DFT results

## amorphous InGaZnO4, H atom (neighbours Zn at 1.72 Å (which has 3 O), In at 1.91 Å (4 O); nearest O at 2.50 and 2.55 Å) at an O vacancy holding two H (charge 0; as two H on metals; the missing O was bonded to 3 In and 1 Zn; nearest metals In at 1.8 Å, Zn at 2.0 Å, In at 2.2 Å, In at 2.6 Å and Ga at 3.5 Å)
HSE06 on r2SCAN geometries results
remark: such values missed their lab check, which had only other elements; a learned potential made the glass; includes a lasting rearrangement of the glass; the sign means little, as η is near 1
C_Q(²H): -0.037 MHz
asymmetry ηQ of the quadrupole coupling tensor: 0.94